With PBEsol, we obtain for alpha-Sn(111) (Fd3̄m) (H-passivated thin film, t = 15.1 Å) (remark: doubtful) a WF of 4.47 eV.
In the lab, TiO2 (phase not stated) shows an electron affinity of 4.1 eV (from conduction band minimum versus vacuum). With HSE06, we obtain for α-PbO2-type TiO₂(001) (9.8 Å slab) an electron affinity χ of 3.94 eV.
With LDA, we obtain for NiPdSi₂ (P2₁/m) a min. optical phonon freq. at Γ (imag. as negative) of 131.1 cm^-1.
Calculations on a neutral Si vacancy (site 2 of 4) in TiNbSi4 (Amm2) (30-atom cell) with PBEsol yield a DOS within ~0.4 eV of EF of 0.323 states/eV per atom.
Calculations on a two-dimensional (2D) nanosheet of ordered NiCl₁.₅Br₀.₅ (C2/m) (1 layer thick) with LDA yield an electron affinity χ of 5.59 eV.
With PBE, we obtain for SnNiSb₂(112̄0) (R3m) (8.3 Å slab) (remark: doubtful: it includes the strain energy of another functional's geometry) a surface formation energy of 0.12 J/m².
Calculations on zinc-blende BP(110) (6.4 Å slab) with MACE-MPA-0 (machine-learned potential) yield a surface formation energy of 1.70 J/m².
With optB88-vdW, we obtain for P substituting for S in Hf2SSeTe2 (P3m1) (1 in 4) (remark: doubtful: the average over energy may be far from the value at the Fermi level itself, and can even change the other way) a DOS within ~0.4 eV of EF of 0.373 states/eV per atom.